Calculated properties

Sc4Ni3Ga16 in P4/mmm by r²SCAN → resistivity–mean free path product along the worst axis 41.4 ×10⁻¹⁶ Ω m²